gallium orthoniobate (GaNbO4) (C2/m); r2SCAN with HSE06 band edges (remark: only lower bounds); p type limit above valence band: 2.33 eV; n type limit below conduction band: 0.16 eV
Ba3ZnNb2O9 (P-3m1); r2SCAN with HSE06 band edges; p type limit above valence band: 1.81 eV